{"compound": "NiSi", "space_group": "Pnma", "system": "Cd migration by the interstitial mechanism, axes b < a < c", "method": "r2SCAN", "remark": "not checked against measurements", "energy barrier for migration parallel to [010] [eV]": 2.15, "barrier to long-range 3D migration [eV]": 2.54, "formation energy of the highest transition state for Cd migration, referenced to bulk Cd [eV]": 5.71}
{"compound": "gas-phase reaction Cu(iPr-amd) → Cu + iPr-amd", "system": "iPr-amd: N,N'-diisopropylacetamidinate", "method": "CCSD(T)//PBE0-D3(BJ)", "remark": "not checked against measurements; the program warned about an electronic state", "reaction enthalpy at 298 K [kJ/mol]": 293.4}